First-principles data

MnAs2S4 in Ibam by r2SCAN+rVV10 => density 3.17 g/cm³, energy above competing phases 75 meV/atom, cohesive energy 3.49 eV/atom
Cs2CoSiO4 in I-4 by PBE => density 4.93 g/cm³, energy above competing phases 104 meV/atom, cohesive energy 4.76 eV/atom
LuCuSe2 in P21/c by r2SCAN+rVV10 => density 8.22 g/cm³, energy above competing phases 39 meV/atom, cohesive energy 4.86 eV/atom [experiment: LuCuSe2 (trigonal, P-3): density = 7.35 g/cm³ (X-ray)]
Eu2C6SF in P3m1 by r2SCAN => density 5.24 g/cm³, energy above competing phases 33 meV/atom, cohesive energy 6.50 eV/atom, states at Fermi level 0.22 per eV per atom
RbCo2F6 in F-43m by r2SCAN+U => density 4.17 g/cm³
YF3 in Pmmn by r2SCAN => density 5.21 g/cm³ [experiment: YF3 (Pnma): density = 5.07 g/cm³]
Hf3Ge2B4 in P-3m1 by PBE => density 10.27 g/cm³, energy above competing phases 115 meV/atom, cohesive energy 6.46 eV/atom, states at Fermi level 0.22 per eV per atom
MgSc2S4 thiospinel by PBE => density 2.63 g/cm³, energy above competing phases -10 meV/atom, cohesive energy 4.94 eV/atom
Sr4SbI5 in Cmmm by r2SCAN+rVV10 => density 4.23 g/cm³, energy above competing phases 27 meV/atom, cohesive energy 3.57 eV/atom
NaSnN in P63mc by r2SCAN+rVV10 => density 5.01 g/cm³, cohesive energy 3.36 eV/atom
Th2UO6 in Immm by r2SCAN => density 10.28 g/cm³, energy above competing phases 10 meV/atom, cohesive energy 7.83 eV/atom
ScPdZn2 in Cmcm by r2SCAN => density 7.05 g/cm³, energy above competing phases 34 meV/atom, cohesive energy 3.32 eV/atom, states at Fermi level 0.53 per eV per atom
RuSe2 in Pa-3 by PBE => density 7.97 g/cm³, energy above competing phases -262 meV/atom, cohesive energy 4.42 eV/atom [experiment: density = 8.25 g/cm³ (pyrite), cohesive energy = 4.59 eV per atom (heats of formation)]
Cs4SnCl6 in R-3c by r2SCAN => density 3.42 g/cm³, energy above competing phases -2 meV/atom, cohesive energy 3.24 eV/atom
NbMnCo in Cmcm by r2SCAN => density 8.48 g/cm³, cohesive energy 4.88 eV/atom, states at Fermi level 0.94 per eV per atom
BeFeF5 in Cmc21 by r2SCAN+U => density 2.72 g/cm³, energy above competing phases 24 meV/atom